Simulation summary

## rhombohedral Bi2SSe2 in No. 166, gap: G0W0, wavelength: 365, period: 100, width: 30, height: 150
Meep, on r²SCAN with the gap of G0W0 from r²SCAN results
WGP ER (λ = 365 nm): 49.7 dB
WGP transmission T (λ = 365 nm): 56 %

## 2H-MoSe2 in No. 194
Meep, on r²SCAN+rVV10 with the gap of HSE06 results
WGP ER (λ = 365 nm): 42.6 dB
WGP transmission T (λ = 365 nm): 61 %

## tetragonal Ta4N5 (tantalum nitride) in No. 87
Meep, on r²SCAN results
WGP ER (λ = 365 nm): 13.3 dB
WGP transmission T (λ = 365 nm): 60 %

## cubic Be4O7Sb in No. 216
Meep, on r²SCAN results
WGP ER (λ = 365 nm): 0.2 dB
WGP transmission T (λ = 365 nm): 95 %

## W5Mo4Re3C12 in Amm2, gap: HSE06, wavelength: 365, period: 100, width: 30, height: 135
Meep, on r²SCAN results
WGP ER (λ = 365 nm): 56.9 dB
WGP transmission T (λ = 365 nm): 61 %

## monoclinic Ba2YCoO5 (barium yttrium cobalt oxide) in No. 14
Meep, on r²SCAN+U with the gap of HSE06 results
WGP ER (λ = 365 nm): 0.3 dB
WGP transmission T (λ = 365 nm): 96 %

## trigonal W4ReN3 (tungsten rhenium nitride) in No. 156
Meep, on r²SCAN results
WGP ER (λ = 365 nm): 46.1 dB
WGP transmission T (λ = 365 nm): 61 %